Computed values

| Compound | Symmetry | System | Functional | Remark | Result |
|---|---|---|---|---|---|
| amorphous GeS2 | - | one CH4 molecule, at one cell's bottleneck, centred 2.3 Å from the nearest atom of the undisturbed glass, closest contact H to S 2.63 Å | rev-vdW-DF2 on r2SCAN+rVV10 geometries | not checked against measurements; a learned potential made the glass; the top is approximate, as no saddle converged | barrier to permeation (highest point of the easiest path through the glass, relative to the free gas) 0.52 eV; barrier to diffusion (highest point of the easiest path through the glass, relative to the lowest site) 0.87 eV |
| ferroelectric LiNbO3 | R3c | K on Li's site | r2SCAN with HSE06 band edges | the carriers may be the host's own; a charge may not be stable; such peaks were too low in GaN | emission peak if radiative (electron capture at charge +4) 0.90 eV |
| the reaction AlH3I* → AlH2I* + H* on Al-terminated D023-ZrAl3(110) | - | - | r2SCAN+rVV10//rev-vdW-DF2 | this method puts whole depositions too far uphill | reaction energy (each species adsorbed separately) -0.24 eV |
| aqueous acid attack by H3O⁺ on cluster-modeled SiO2 (SiF3-OSi(OH)3) with hydrolytic Si-O bond rupture | - | extra explicit waters: 4, etchant: 1 M, mechanism: associative | PBE0-D3(BJ)/SMD//B3LYP-D4 | this method missed its lab check; in ωB97M-V/SMD it lies below a neighboring minimum, so is no barrier from that side; probably too high, as the hydronium must stay beside the bond | Gibbs energy of the second transition state relative to the separated reactants (H transfer, 25 °C) 30.5 kJ/mol |